* otherwise H-covered Si(001)-2×1, band of the antisymmetric Ge-H stretch of GeH3 bonded to Ge (2 modes per cell) at the reacting site after the step Ge2H6(g) → Ge2H5* + H* (at the two atoms of one dimer (bare Si and bare Ge)), 2.4 nm² cell: r2SCAN+rVV10 (remark: not checked against measurements; the product may have lower forms) infrared intensity (per cell, field normal to the surface) 81 km/mol
* monolayer graphene in vacuum, one impact of a neutral 50 eV Ar atom, incident perpendicular to a 0 K slab, targeted 0.1 Å from the middle of the widest opening between the top atoms, undeflected path passing 1.32 Å from one top C atom and 1.36 Å from another, depths positive below and negative above the uppermost host atom: r2SCAN molecular dynamics (remark: one trajectory, not a mean) depth of the projectile (at 41.2 fs) 0.15 Å, depth of the projectile (at 81.8 fs) 0.03 Å, depth of the projectile (at 115.4 fs) -0.51 Å, depth of the projectile (at 137.8 fs) -1.08 Å, depth of the projectile (at 158.7 fs) -1.67 Å, depth of the projectile (at 178.9 fs) -2.26 Å
* α-germanium, (Vac_Ge + N_Ge) complex, at the measured lattice, charge -2, spin 1/2, about Cs symmetry, nucleus: Ge with 4 Ge at 2.45 to 2.49 Å, 4.33 Å from the atom with the most spin, mean of 2 alike: HSE06 hybrid DFT (remark: probably depends on the cell's size; sensitive to the k-mesh) net spin on the atom (in its Voronoi cell) 0.037 electrons, net s spin on the atom (in its PAW sphere) 0.003 electrons, net p spin on the atom (in its PAW sphere) 0.019 electrons, net d spin on the atom (in its PAW sphere) 0.001 electrons
* fluorinated bixbyite Y2O3(111) (3.1 bridging F nm⁻²), recoil ejection of O from the surface, PKA: O with 4 O–Y bonds to the surface, depth from topmost atom: 1.78 Å, E_PKA = 12.23 eV, direction: outward normal, cell: 1.94 nm², temperature: 0 K, one trajectory: r2SCAN molecular dynamics gain in potential energy (at 40.02 fs) 8.34 eV, gain in potential energy (at 49.1 fs) 8.89 eV, gain in potential energy (at 59.05 fs) 9.27 eV, gain in potential energy (at 69.78 fs) 9.51 eV
* ZB indium monophosphide, Ag_In center, minimum-energy configuration at every charge state: HSE06 hybrid DFT transition level above the valence band top at a hydrostatic volume change of -1.5% (-1/-2) 0.642 eV, transition level above the valence band top at a hydrostatic volume change of +1.5% (-1/-2) 0.624 eV, transition level above the valence band top at -2% biaxial strain in the (001) plane in the most favourable orientation (-1/-2) 0.636 eV, transition level above the valence band top at +2% biaxial strain in the (001) plane in the most favourable orientation (-1/-2) 0.594 eV, transition level above the valence band top at -1% strain under uniaxial stress along [110] in the most favourable orientation (-1/-2) 0.630 eV, transition level above the valence band top at +1% strain under uniaxial stress along [110] in the most favourable orientation (-1/-2) 0.620 eV
* clean Ru(10-10) surface after uptake of 26.2 H atoms/nm², 0.92 nm² surface cell: r2SCAN+rVV10 (remark: r2SCAN+rVV10's magnetism here may be an artefact; this method missed its lab check on level shifts) work function 4.95 eV, change in work function from the unmodified surface 0.08 eV
* B at the Cu/α-Al2O3 coincidence phase boundary, (111) plane of Cu against the Al-terminated (0001) plane of α-Al2O3, energetically preferred interstitial site, solute coverage of one atom per 0.72 nm², surface unit cells matched 13:4, relative rotation 13.9°, -4.2% and -4.2% strain on Al2O3: r2SCAN meta-GGA (remark: not checked against measurements; an idealized interface, with no sites tried inside the Al2O3; the cell's two interfaces act on each other across the thin layer; a lower, rearranged form isn't counted) segregation energy from an interstitial site in bulk Cu (negative if bound) -0.95 eV
* ZrSiO4 (I41/amd), interstitial As: r2SCAN with HSE06 band edges (remark: a lower state may be missing; a further charge may be stable) highest stable charge 5 e, lowest stable charge -3 e
* amorphous phase of SrTiO3, reaction Ti-O + NH3 → Ti-NH2 + H-O of one molecule with one Ti-O bond, at one 1.92 Å bond picked as typical, with the attacked Ti bonded to 5 O, and the leaving O to 3 Ti and 2 Sr at angles of 84°, 92°, 102° and 114° to the bond, in the product: r2SCAN+rVV10 (remark: a learned potential made the glass; other bonds change too; the attacked bond doesn't fully break) Bader charge of the attacked Ti 2.27 e, Bader charge of the leaving O -1.34 e, Bader charge of the molecule's N -1.48 e, Bader charge of the transferred H 0.65 e
* an extra Co atom in amorphous ZnSnO3, Fermi level at mid-gap: r2SCAN+rVV10 on r2SCAN geometries (remark: not checked against measurements; a learned potential made the glass; charge or spin leaves the guest in some cells) most stable charge state 2 e
* cyclo[CCCH2CH2CCHCH2CH2](ads) + O(ads) → cyclo[CCCH2CH2CCCH2CH2](ads) + OH(ads) on Ir(100): optB88-vdW//rev-vdW-DF2 (remark: not checked against measurements) reaction energy (each species adsorbed separately) -0.54 eV
* amorphous ternary oxide containing gallium and zinc in a mole ratio of 2 to 1, O atom (bonded to 2 Ga and 1 Zn; 1.66 Å from the defect) at an O vacancy with two H 3.4 and 5.8 Å away (charge +2; as one H on metal and a hydroxyl; the missing O was bonded to 2 Ga and 1 Zn; the metals nearest to the vacant site are Ga at 1.7 Å, Ga at 2.0 Å, Zn at 2.2 Å, Ga at 3.3 Å and Zn at 3.4 Å): r2SCAN meta-GGA (remark: such values missed their lab check; a learned potential made the glass; includes a lasting rearrangement of the glass) quadrupole coupling C_Q of ¹⁷O 5.75 MHz, field-gradient asymmetry η 0.27